First-principles data

Calculations on Nb in place of one Si atom 4.1 Å below the Si-terminated NbSi2(10-12) surface with rev-vdW-DF2 yield a height of Nb above the clean surface's top atoms of -3.99 Å, a displacement of Nb from the lattice site of 0.22 Å, a distance from Nb to the nearest Si of 2.67 Å, a distance from Nb to the nearest Nb of 2.70 Å, a Bader charge of Nb of 0.58 e and a largest displacement of a host atom of 0.25 Å. With rev-vdW-DF2, we obtain for Nb_Si in TaSi$_{2}$(10-12) (Si termination, depth 4.2 Å) a height of Nb above the clean surface's top atoms of -3.99 Å, a displacement of Nb from the lattice site of 0.25 Å, a distance from Nb to the nearest Si of 2.66 Å, a distance from Nb to the nearest Ta of 2.70 Å, a Bader charge of Nb of 0.56 e and a largest displacement of a host atom of 0.27 Å.